Calculated properties

When the Cl$_{S}$ defect (site 1 of 4) in triclinic MoSnS$_2$Se$_2$ (P1) (1 in 12) is calculated with rVV10, the electronic density of states near the Fermi level (within about 0.4 eV) is 0.412 states/eV per atom.
When tetragonal Ni$_4$Hf (I4/m) is calculated with DFT (PBEsol), the V/N is 12 Å³/atom.
We ran DFT (PBEsol) on Cd substituting for In (site 2 of 3) in MgZr2In5 (Pbam) (1 in 20) and found that its electronic density of states near the Fermi level (within about 0.4 eV) is 0.385 states/eV per atom.
When the Ag$_{Zn}$ defect in orthorhombic Zn$_2$Au$_3$Pd$_7$ (Fmmm) (1 in 6) is calculated with r²SCAN+D3(BJ)+SOC, the electronic density of states near the Fermi level (within about 0.4 eV) is 0.661 states/eV per atom.
When Ti4AuInC2 (P-6m2) is calculated with PET-OMat-S (machine-learned potential), the G$_{VRH}$ is 74.78 GPa, the polycrystalline Young's modulus (Hill) is 189.6 GPa, the elastic stiffness coefficient c$_{11}$ is 252.6 GPa, the elastic stiffness coefficient c$_{12}$ is 79.28 GPa, the elastic stiffness coefficient c$_{13}$ is 77.52 GPa and the elastic stiffness coefficient c$_{33}$ is 249.8 GPa.
We ran DFT (PBEsol) on a neutral Ba vacancy (site 2 of 2) in Ba3HfTi2O9 (P-3m1) (30-atom cell, from the pure elements) and found that its formation energy is 9.0 eV.
When monoclinic Ga$_3$AlInBP$_6$ (Cm) is calculated with MACE-MPA-0 (machine-learned potential), the V/N is 20 Å³/atom.
When orthorhombic Sr$_2$BaNa$_3$AsSb$_2$ (Amm2) is calculated with WC, the effective mass of electrons is 0.13 m0.
We ran DFT-LDA on a rhombohedral Ti$_2$MgC(11$\bar{2}$0) slab (R3m) (7.7 Å film) (remark: doubtful: it includes the strain energy of another functional's geometry) and found that its surface energy σ is 2.3 J/m^2.
When a monoclinic RhAsP(001) slab (P2$_1$/c) (8.2 Å film) is calculated with DFT (PBEsol), the calculated bandgap energy is 0.0 eV.
When the Au$_{Pt}$ defect in rhombohedral Ni$_3$Pt$_2$ (R$\bar{3}$m) (12.5% Au) is calculated with DFT (PBEsol), the electronic density of states near the Fermi level (within about 0.4 eV) is 1.456 states/eV per atom, the near-E$_F$ spin polarization is -54.23 %, the M$_{tot}$ per cell is 9.429 μ_B and the maximum site-projected spin moment is 0.758 μ_B.
When orthorhombic Y$_2$GeAs (Cmcm) is calculated with DFT (PBEsol), the E$_{form}$ is -1.3 eV atom⁻¹.
When the H$_{i}^{0}$ defect in tetragonal ZnWNb$_{14}$ (P4/mmm) (32-atom cell) is calculated with HISS, the electronic density of states near the Fermi level (within about 0.4 eV) is 0.793 states/eV per atom.
We ran SCAN0 on monoclinic Hg$_2$Cd$_3$Se$_5$ (Cm) and found that its calculated largest eigenvalue gap in the neighborhood of the Fermi level is 1.409 eV and its calculated E$_{LUMO}$ − E$_{HOMO}$ is 1.409 eV.
We ran r2SCAN meta-GGA on SnPbTi2O6 (I4mm) and found that its ρ is 6.470 g cm⁻³, its average nearest-neighbour interatomic distance is 1.970 Å, its cell length a is 5.416 Å, its unit-cell parameter c is 9.059 Å, its Pb–neighbour distance averaged over the 8 closest atoms is 2.651 Å and its Sn–neighbour distance averaged over the 8 closest atoms is 2.592 Å.
When a tetragonal AuPt$_2$(110) slab (I4/mmm) (5.9 Å film) is calculated with DFT (PBEsol), the work function Φ is 5.7 eV.